Calculated properties

Compound  System  Theory  Remark  Length of the shortest adsorbate-to-surface Cl-H bond [Å]  Maximum adsorption-induced Cl–F bond length change [Å]
ClF₃ adsorbed on H-terminated Ge(100)-(2×1) with one H per dimer atom  adsorbed without dissociation, 0.78/nm²  r2SCAN+rVV10  at best metastable, as a reacted form is lower in r2SCAN+rVV10  1.69  0.153
ClF₃ adsorbed on H-terminated Si(100)-(2×1) with one H per dimer atom  adsorbed without dissociation, 0.85/nm²  r2SCAN+rVV10  at best metastable, as a reacted form is lower in r2SCAN+rVV10  1.94  0.091